First-principles data

[PBE+D3(BJ)] InSbSeTe2 [R3m, No. 160], [1-100] axis strained uniaxially by +1.5%: mean strain normal to the load axis = -0.551 %
[DFT-PBEsol] GeSi3 [R3m, No. 160], [0001] axis strained uniaxially by +2.4%: mean strain normal to the load axis = -0.392 %
[DFT-PBEsol] YAlO3 [R-3c, No. 167], [0001] axis strained uniaxially by +0.5%: mean strain normal to the load axis = -0.086 %
[DFT-r2SCAN] V3W4N7 [P3m1, No. 156], [0001] axis strained uniaxially by +0.8%: mean strain normal to the load axis = -0.171 %